Ga2 Ir1 La1 Ni1 in P4/nmm
functional: DFT-r2SCAN
CIELAB lightness L*: 80
CIELAB a*: -4
CIE 1976 b* coordinate: 4
C*ab: 6

Ca1 Cu1 Ni1 in Cm
functional: DFT-r2SCAN
CIELAB lightness L*: 80
CIELAB a*: 0.00
CIE 1976 b* coordinate: 3
C*ab: 3

Ni5 Sn7 in I4mm
functional: DFT-r2SCAN
CIELAB lightness L*: 78
CIELAB a*: 1
CIE 1976 b* coordinate: 4
C*ab: 4

P1 Pd5 in C2/m
functional: DFT-r2SCAN
CIELAB lightness L*: 79
CIELAB a*: 2
CIE 1976 b* coordinate: 5
C*ab: 6

Ge1 Pt2 Si1 in P21/m
functional: DFT-r2SCAN
CIELAB lightness L*: 73
CIELAB a*: 1
CIE 1976 b* coordinate: -5
C*ab: 5

Sr2RuGa2 in C2/m
functional: DFT-r2SCAN
CIELAB lightness L*: 77
CIELAB a*: -1
CIE 1976 b* coordinate: 4
C*ab: 4

Cu1 In3 Ir2 Mg3 in P-62m
functional: DFT-r2SCAN
CIELAB lightness L*: 83
CIELAB a*: 3
CIE 1976 b* coordinate: 9
C*ab: 10

Au1 Ru5 Y6 in Immm
functional: DFT-r2SCAN
CIELAB lightness L*: 73
CIELAB a*: 6
CIE 1976 b* coordinate: 7
C*ab: 9

Al1 Ba1 Ga1 Sr1 in Amm2
functional: DFT-r2SCAN
CIELAB lightness L*: 70
CIELAB a*: 0.00
CIE 1976 b* coordinate: 2
C*ab: 2

CsAgCl3 in I4/mmm
functional: r2SCAN+rVV10
CIELAB lightness L*: 47
CIELAB a*: 12
CIE 1976 b* coordinate: 42
C*ab: 44

Ba1 Cu1 Sn3 in I4mm
functional: DFT-r2SCAN
CIELAB lightness L*: 81
CIELAB a*: 1
CIE 1976 b* coordinate: 1
C*ab: 2

Co2 In1 La6 in C2/m
functional: DFT-r2SCAN
CIELAB lightness L*: 82
CIELAB a*: -1
CIE 1976 b* coordinate: 1
C*ab: 1

In2 Pd9 Ta1 in P4/mmm
functional: DFT-r2SCAN
CIELAB lightness L*: 86
CIELAB a*: -4
CIE 1976 b* coordinate: 7
C*ab: 8

Cu4 Ge3 La2 Pt1 in P-4m2
functional: DFT-r2SCAN
CIELAB lightness L*: 77
CIELAB a*: 2
CIE 1976 b* coordinate: 6
C*ab: 7

Sc2 Se1 Sn1 in Pmmn
functional: DFT-r2SCAN
CIELAB lightness L*: 74
CIELAB a*: 0.00
CIE 1976 b* coordinate: 3
C*ab: 3

V5MoAl2 in I4/mmm
functional: DFT-r2SCAN
CIELAB lightness L*: 81
CIELAB a*: 5
CIE 1976 b* coordinate: 3
C*ab: 5